compound; case; method; Ga partial atomic charge (IAO) [e]; intrinsic atomic orbital charge on the ethylenediaminetetraacetate ligand [e]; OH2 ligand group charge from intrinsic atomic orbital analysis [e]; maximum hydrogen IAO charge [e]
aqueous [Ga(C10H13N2O8)(H2O)]; "octahedral, singlet, ligand bound by 2 amine N and 3 carboxyl O, protonated at carboxyl O; ligand, in any protonation state: ethylenediaminetetraacetate"; ωB97M-V/SMD//B3LYP-D4 with no outer waters; 1.22; -1.39; 0.17; 0.441